{"compound": "ordered Ga0.2Al0.8Sb(010) surface", "space_group": "#44", "system": "10.9 Å thick film", "method": "r²SCAN", "electron affinity [eV]": 4.17}
{"compound": "Al3PAs2(100) surface", "space_group": "#119", "system": "6.0 Å thick film", "method": "HSE06@PBE", "electron affinity [eV]": 4.81}
{"compound": "Be2Cd2HgTe5", "space_group": "R3m", "system": "(11-20) surface, 8.6 Å film", "method": "LDA", "electron affinity [eV]": 3.95}
{"compound": "Ca3BN3(110) surface", "space_group": "#123", "system": "10.0 Å thick film", "method": "HSE06@PBE", "electron affinity [eV]": 1.74}